Calculated properties

r2SCAN meta-GGA predicts that a Zn atom (bonded to 3 O; to 4 O without the defect; 2.53 Å from the defect) at an O vacancy holding two H (charge +2; as one H on metal and a hydroxyl; the missing O was bonded to 3 Zn; nearest metals Zn at 1.8 Å, Zn at 2.2 Å, Zn at 2.5 Å, Zn at 3.2 Å and In at 3.7 Å) in amorphous phase of InGaZnO4 (270 K/ps quench) (remark: such values missed their lab check; a learned potential made the glass) has a ⁶⁷Zn NMR quadrupolar coupling parameter C_Q of 45.3 MHz and an EFG tensor asymmetry of 0.50.
r²SCAN with semicore states predicts that a Zn atom (bonded to 4 O at 1.86 to 2.08 Å) in amorphous oxide with a metal composition of In:Ga:Zn = 2:3:1 (no defects, quench #2) (remark: such values missed their lab check; a learned potential made the glass) has a ⁶⁷Zn NMR quadrupolar coupling parameter C_Q of -30.3 MHz.
r2SCAN meta-GGA gives a Zn atom (bonded to 4 O; 3.11 Å from the defect) at interstitial H (charge -1; as a hydroxyl; nearest metals Zn at 2.0 Å, Zn at 2.2 Å, Zn at 2.6 Å, In at 2.6 Å and Zn at 2.7 Å) in amorphous In-Zn oxide (In:Zn = 1:3) (remark: such values missed their lab check; a learned potential made the glass; it may ionize in a larger cell; metals trap two of the electrons, and in HSE06 such forms are almost never as stable as charge +1) a ⁶⁷Zn NMR quadrupolar coupling parameter C_Q of -11.6 MHz and an EFG tensor asymmetry of 0.71.
LAK on r²SCAN geometries gives a Zn atom (bonded to 4 O; 3.28 Å from the defect) at interstitial H (charge -1; as H on metal; nearest metals In at 1.9 Å, Zn at 1.9 Å, Zn at 2.4 Å, In at 2.5 Å and Ga at 3.2 Å) in amorphous oxide with a metal composition of In:Ga:Zn = 5:1:6 (remark: such values missed their lab check; a learned potential made the glass; usually not the lowest form at this charge) a ⁶⁷Zn NMR quadrupolar coupling parameter C_Q of 25.4 MHz.